Simulation summary

PBEsol predicts that cubic Fe2CrMn (Fm-3m) has an E_form of 0.09 eV per atom. PET-OMat-S (machine-learned potential) gives tetragonal Pd6NiAl (P4/mmm) an E_form of -0.30 eV per atom. r²SCAN predicts that monoclinic CdSnZn2O4 (P2/m) has an E_form of -1.20 eV per atom. r²SCAN gives Ni9ZnSn2 (P4/mmm) an E_form of -0.11 eV per atom. PBE gives monoclinic Ni3As2SnP5 (P2_1/m) an E_form of -0.14 eV per atom. PET-OMAD-S (machine-learned potential) predicts that orthorhombic Sb3SeS (Cmcm) (remark: doubtful: it includes the strain energy of another functional's geometry) has an E_form of 0.08 eV per atom. SCAN predicts that V5MoC4 (P4/m) (remark: doubtful: it includes the strain energy of another functional's geometry) has an E_form of -0.30 eV per atom. HSE06 predicts that CrAs2Se6 (R3) (remark: doubtful: it includes the strain energy of another functional's geometry) has an E_form of -0.14 eV per atom.